Simulation summary

WMo3 in C2/m, -0.5% biaxial strain in the (010) plane by r2SCAN -> volume 15.7 Å³/atom
GdScFe4 in F-43m, No. 216 by MACE-MPA-0 (machine-learned potential) (remark: not the ground state) -> volume 15.3 Å³/atom
WZrGe2 in P4/mmm, at 5 GPa by PBE -> volume 16.6 Å³/atom
HoV4FeSn7 in Imm2 by PBE -> volume 19.7 Å³/atom